DFT results

compound	space group	system	theory	computed largest Eg near the Fermi energy [eV]	computed HOMO-LUMO gap [eV]
Cs2U2O7	C2/m	-	LDA+U	2.442	2.442
BaB2VO6	R-3, #148	substitutional Zn on the B site, on 1 of 8 sublattice sites	r2SCAN meta-GGA	1.117	0.000